First-principles data

Calculations on a C atom (in C4H8O; bonded to 3 H and C) of reacted butanal (inserted into a surface Si-Si bond) on Si(100)-(2×1):H,OH with one of each on every dimer and all OH along the same edge of the row (coverage 0.85 per nm²) with r2SCAN ΔSCF on r2SCAN+rVV10 geometries (remark: not checked against measurements; other products may be lower) yield a core-level C 1s binding-energy shift (relative to C bonded to 3 H and C in gaseous butanal) of -1.33 eV, an initial-state part of the C 1s shift (relative to C bonded to 3 H and C in gaseous butanal) of -0.12 eV and a final-state (screening) part of the C 1s shift (relative to C bonded to 3 H and C in gaseous butanal) of -1.21 eV.
Calculations on a zinc-for-carbon substitution in β-SiC (charge +4, Zn relaxed off the site, like an interstitial beside a vacancy, no free-carrier scattering) with r2SCAN + T-matrix and Boltzmann transport (remark: this method missed its lab check on dopants that give free carriers; the defect's scattering is probably a little low; may not be converged in the phonon mesh) yield a lattice contribution to the thermal conductivity at 300 K with 1 × 10¹⁷ defects per cm³ of 501 W/m·K, a kL (300 K, defect conc. 1e18 cm⁻³) of 472 W/m·K, a lattice thermal conductivity κl (300 K, 1e19 defects/cm³) of 353 W/m·K and a lattice thermal conductivity κL (300 K, 1e20 defects/cm³) of 172 W/m·K.
With HSE06 on r2SCAN+rVV10 geometries, we obtain for polar Pca2₁ ZrO2 with cation-site fractions of 3.12% Ca and 6.25% Ta (stress-free, one quasi-random Zr29Ta2CaO64 cell, uniform polarization reversal with the polar and spacer layers swapping roles) (remark: not checked against measurements; the band's highest image may be no saddle; may be too low, as this method's own top may lie elsewhere; another path to the same state is lower) an energy barrier for polarization reversal of 38.3 meV per formula unit.
Calculations on an isolated Mg⁰–P⁰ atom pair (lowest electronic state found, classical scattering by the repulsive part of the potential, Mg striking P at rest, by laboratory energy) with scalar-relativistic r2SCAN (remark: not checked against measurements) yield a nuclear stopping power per unit atomic number density at 178 eV of 229 eV Å², a nuclear stopping power per unit atomic number density at 535 eV of 369 eV Å², a nuclear stopping power per unit atomic number density at 1785 eV of 560 eV Å² and a nuclear stopping power per unit atomic number density at 5354 eV of 661 eV Å².
With r2SCAN+rVV10, we obtain for an unsupported 6-cation-layer ZrO2 (100) slab cleaved from the monoclinic P21/c phase (with 1 × (O replaced by NH) on each face per 28 Å² cell) (remark: not checked against measurements) an effective coordination number (ECoN) of cation layer 1, counted from the surface (average of the two surfaces) of 5.6, an effective coordination number (ECoN) of cation layer 2, counted from the surface (average of the two surfaces) of 6.6 and an effective coordination number (ECoN) of cation layer 3, counted from the surface (average of the two surfaces) of 6.7.
With optB88-vdW//rev-vdW-DF2, we obtain for the reaction OH* → H* + O* on Ir(211) (remark: the same calculation in rev-vdW-DF2 missed its lab check) an ETS − EIS, with the adsorbed reactant as initial state of 1.01 eV.
Calculations on amorphous Al3O3N with one added In atom (Fermi level at mid-gap) with DD-PBE0 on r2SCAN geometries (remark: not checked against measurements; a learned potential made the glass) yield a most stable charge state of 3 e.
Calculations on F solute atom at the [1-10]-axis Σ11 symmetric tilt CSL boundary on the (113) plane of fcc Cu (substituting for Cu 1.2 Å from the boundary plane, one solute atom per 0.85 nm²) with r2SCAN meta-GGA (remark: this method missed its lab check) yield an impurity segregation energy with respect to the substitutional position in bulk Cu (negative = attractive) of -0.47 eV.
Calculations on the reaction MeSO3H → O3SMe* + H* (by O-H scission, opening one of the surface's Si-O bonds; MeSO3H = methanesulfonic acid) on non-crystalline SiO2 with 4.1 surface OH groups per square nanometer (1.45 nm² cell, gas at 10 Pa) with transition-state theory on ωB97M-V//r2SCAN+rVV10 (remark: r2SCAN+rVV10 missed its lab check on sticking probabilities; a lower path may exist; one patch of a glass that a learned potential made; the product can fall back, so it assumes a further step that takes 1 s; the slab has a lower form; with estimated vibrations) yield a log10 of net reaction events per site per second at 150 °C, disregarding competing reactions of -4.5, a log10 of net reaction events per site per second at 250 °C, disregarding competing reactions of -4.9, a log10 of net reaction events per site per second at 350 °C, disregarding competing reactions of -6.7 and a log10 of net reaction events per site per second at 450 °C, disregarding competing reactions of -8.0.
With transition-state theory on RPBE//r2SCAN+rVV10, we obtain for the reaction Br* + H* → HBr(g) (recombinative desorption) at two bonded surface atoms (Ge-Br and Ge-H) on otherwise H-terminated Ge(110) (1.36 nm² cell) (remark: r2SCAN+rVV10 missed its lab check on barriers; the products lie above the transition state) a lg(k/s⁻¹) at 300 °C of -0.9, a lg(k/s⁻¹) at 400 °C of 1.2 and a lg(k/s⁻¹) at 500 °C of 2.8.
With rev-vdW-DF2, we obtain for CH2NH2 adsorbed on Si-terminated IrSi(011) (axes b < a < c) a net atoms-in-molecules (AIM) charge of the adsorbate of -0.25 e, a ΔWF on adsorption, 1.57 nm² per adsorbate of -0.72 eV and a largest harmonic frequency of the adsorbed species of 3394 cm⁻¹.
Calculations on an aluminum vacancy complexed with a silicon-for-aluminum substitution in sapphire (Al2O3) (charge 0, spin 1, about C1 symmetry, nucleus: O with 3 Al at 1.87 to 1.94 Å, with the most spin, mean of 2 alike) with PBEsol on HSE06 geometries yield an a_iso(¹⁷O) of -13.7 MHz, an electron–nuclear dipolar coupling constant T for ¹⁷O (A∥ = A_iso + 2T) of -45.6 MHz, an electric quadrupole interaction constant eQV_zz/h of O-17 of -8.72 MHz and a spin density integrated over the atom's Voronoi cell of 0.592 electrons.
With rev-vdW-DF2 on r2SCAN+rVV10 geometries, we obtain for one Cr atom on free-standing monolayer 1H-WS2 with a vacancy of one W and three of its S neighbours (cut from the upper face) (remark: not checked against measurements; leaving the opening costs more) a crossing barrier from the upper face to the lower face, with the landed adatom as initial state of 0.24 eV and an out-of-plane diffusion barrier across the sheet from the bottom side, from the landing site of 0.01 eV.
Calculations on the reaction V(OH)4(g) + e⁻ → V(OH)3(g) + OH⁻(g) with r2SCAN-D4//ωB97X-D3(BJ) (remark: not checked against measurements) yield a thermochemical threshold at 0 K of 2.57 eV.
With RPBE//r2SCAN+rVV10, we obtain for the reaction MgCl2(NH3)2* + 2 H* (on O) → Mg vacancy holding 2 H + MgCl2(NH3)2(g) at a top Mg atom (originally bonded to 5 O) on bare MgO(100) surface (1.41 nm² cell) (remark: not checked against measurements; a state may be metastable) a ΔE_des of the etch product of 0.80 eV.
With r2SCAN ΔSCF on HSE06 geometries, we obtain for a Si atom (bonded to 4 O at 1.59 to 1.71 Å; 2.3 Å from the defect's centre; 1.8 Å into the amorphous SiO2 from the interface) at interstitial H (charge +1; 2.3 Å into the amorphous SiO2 from the interface) in a stack of amorphous HfO2/amorphous SiO2 heterostructure (remark: atoms' shifts narrowly missed their lab check; one small model of the interface; includes a wider rearrangement of the stack; atoms move off their sites; the frozen core made Si's shifts 12% too large in test molecules) a Si 2p CLS vs. the same atom with the defect absent of 0.49 eV.
Calculations on t-KNbO3, 180° domain wall, (100) wall plane (at -3% biaxial strain across the polar axis) with r2SCAN+rVV10 (remark: not checked against measurements) yield a theoretical E_gap (of a single domain, on the supercell's k-mesh) of 2.19 eV, a theoretical E_gap (with the walls, on the supercell's k-mesh) of 2.18 eV, an upward shift of the valence band top from its single-domain position of 0.00 eV and a conduction band edge relative to a single domain's of -0.01 eV.
Calculations on Ge-doped ZnO (P63mc, 6.25% of Zn sites substituted, 2.6×10²¹ cm⁻³) (periodic array of neutral dopants, at the undoped r2SCAN lattice, no spin-orbit coupling) with LAK on r2SCAN geometries (remark: not checked against measurements) yield a shift of the lowest VBM sublevel (doped − undoped) of -0.441 eV, a spectral weight of the lowest VBM-derived level of 9 %, an Ev(doped) − Ev(undoped) for the second-lowest sublevel of the split edge of 0.153 eV and a VBM spectral weight (second split component from the bottom) of 62 %.
Calculations on a surface Al atom (bonded to 6 Ni and 2 Al, and to N of the adsorbate; 0.2 Å above the adsorbate-free surface's top heavy atom) beside intact adsorbed HNEtMe on bare NiAl(110) surface (coverage 1.08 per nm²) with r2SCAN ΔSCF on r2SCAN+rVV10 geometries (remark: its lab check passed, but had no case like this; its calibration, in a metal, may not carry over) yield an Al 2p3/2 core-level binding energy relative to EF (calibrated against one experimental peak) of 72.71 eV.
Calculations on an O atom (bonded to 2 In and 2 Zn; 2.96 Å from the defect) at interstitial H (charge -1; as H on metal; nearest metals Zn at 1.6 Å, Zn at 1.7 Å, Ga at 2.7 Å, Zn at 3.1 Å and In at 3.1 Å) in a-InGaZnO4 at a low density of 5.24 g/cm³ with r2SCAN meta-GGA (remark: not checked against measurements; a learned potential made the glass; usually not the lowest form at this charge; without the cell's charged background, about 0.2 eV higher per unit of positive charge; with the core hole its sign may differ) yield an initial-state O 1s core-level binding energy shift relative to the O average in the defect-free film of 0.07 eV and a defect-induced initial-state shift in the O 1s binding energy of the same atom of -0.04 eV.
With LAK + Boltzmann transport with a constant mean free path, we obtain for CaPb3 (Pm-3m, #221) (r2SCAN structure) (remark: the same calculation in r2SCAN missed its lab check; the lattice has imaginary phonons at 295 K in one or more functionals) an initial slope dρ_H/dB of the ordinary Hall resistivity at 295 K (negative if electron-like) of -25.2 ×10⁻¹⁰ m³/C.
Calculations on wurtzite GaN with 8.33% Sc on the cation sublattice (stress-free, one quasi-random Ga44Sc4N48 cell, single domain) with r2SCAN+rVV10 yield a clamped-ion term e33^(0) of -0.88 C/m2, an ion-relaxation contribution to e33 of 1.87 C/m2 and a clamped-ion C33 of 436 GPa.
With HISS, we obtain for an oxygen vacancy in polar orthorhombic HfO2 (Pca21, #29) (on the O site with 4 Hf neighbours at a mean 2.18 Å, net spin 1 μB at charge +1 and 0 μB at charge 0, in a metastable form at charge +1) (remark: this method missed its lab check) a (+/0) donor level above the valence band of 4.52 eV and a (+/0) donor level below the conduction band of 2.45 eV.
Calculations on atomic N adsorbate/CoAl(110) (mixed Al/Co termination) with r2SCAN+rVV10//rev-vdW-DF2 (remark: the same calculation in rev-vdW-DF2 missed its lab check; the slab's lower magnetic state isn't used) yield a reaction energy of formation from gaseous NH3 and gaseous H2 of 0.02 eV.
Calculations on the gas-phase ion-pair formation e⁻ + W(CO)5(PH3) → W(CO)5⁻ + PH3⁺ + e⁻ with B2GP-PLYP-D3(BJ)//ωB97X-D3(BJ) (remark: not checked against measurements) yield a thermochemical threshold at 0 K of 9.40 eV.
Calculations on perovskite-phase SrTiO3 with La occupying 1 of the Sr sites and Sc occupying 1 of the Ti sites in 8 formula units (one quasi-random cell, stress-free, space group R3, pseudocubic axes a ≤ b ≤ c) with DFT-LDA (remark: not checked against measurements; its symmetry isn't settled) yield a cell parameter a of 3.874 Å, a lattice constant b of 3.874 Å, a cell length c of 3.874 Å, a volume per formula unit of 58.15 Å^3, a mean bridging-anion bond angle between neighbouring octahedra of 166.3 ° and a largest cell-angle deviation Δθ_max from 90° of 0.2 °.
Calculations on the gas-phase reaction Ga(NEtMe) → GaH + MeN=CHMe with PBE0-D3(BJ) yield a magnitude of the imaginary frequency at the transition state of 258 cm⁻¹, a TS C-H bond distance (cleaving bond) of 1.972 Å, a TS Ga-N bond distance (cleaving bond) of 2.219 Å and a forming Ga-H bond length in the transition state of 1.730 Å.
Calculations on S substituting for Co at the coincidence interface of Si-terminated CoSi2(111) with N-terminated WC-type TaN(0001) (one solute atom per 0.86 nm², matched at 7:12 surface cells, rotated by 10.9°, TaN strained by -2.2% and -2.2%) with DFT (PBEsol) (remark: not checked against measurements; an idealized interface, with no sites tried inside the TaN; a lower structure may exist; the clean interface may be only metastable) yield an energy of the solute at its most stable segregation site minus that on a substitutional site in bulk CoSi2 of -1.06 eV.
Calculations on the reaction Rh(hfac)(CO)2(g) + 9/2 HCHO(g) → Rh(s) + 3/2 C2H2(g) + 17/2 CO(g) + 1/2 H2(g) + 6 HF(g) (hfac: hexafluoroacetylacetonate) with r2SCAN+rVV10//rev-vdW-DF2 (remark: this method missed its lab check, putting depositions too far uphill) yield an electronic reaction energy ΔEr of 6.30 eV, a reaction free energy at 200 °C with each gas at 1 bar of -2.29 eV, a reaction free energy at 300 °C with each gas at 1 bar of -3.93 eV and a reaction free energy at 400 °C with each gas at 1 bar of -5.57 eV.
With r2SCAN meta-GGA, we obtain for one excess Tl atom in methyl-terminated silicate glass (SiCOH) having 2 methyl groups per 3 Si atoms (charge +2, mean over cells' lowest sites) (remark: the glass is a bond-switching model; charge or spin leaves the guest in some cells) a Bader effective charge of Tl, positive for electron loss of 0.86 e and a total magnetization of 1 μ_B.
Calculations on a shorted capacitor of polar (Pca21) Hf0.5Zr0.5O2 (111) between Ru(0001) electrodes (6 cation planes thick, ordered alloy, hcp Ru strained to fit the film, abrupt single-domain model, polarization counted from cubic fluorite, with Nb in place of all the outermost cations and 1/2 O added for each outermost cation at its top interface, polarized away from the top interface) with PBEsol on r2SCAN+rVV10 geometries (remark: not checked against measurements) yield an out-of-plane internal field E_int in the film (positive if parallel to the polarization) of 3.5 MV/cm.
Calculations on an isolated Rb⁰–Hg⁰ atom pair (lowest electronic state found, positive if the Hg end is positive) with scalar-relativistic r2SCAN yield a net electric dipole at a pair distance of 0.8 Å of -5.00 D, a net electric dipole at a pair distance of 0.9 Å of -4.54 D, a net electric dipole at a pair distance of 1 Å of -4.61 D, a net electric dipole at a pair distance of 1.1 Å of -4.90 D, a net electric dipole at a pair distance of 1.2 Å of -5.30 D and a net electric dipole at a pair distance of 1.3 Å of -5.72 D.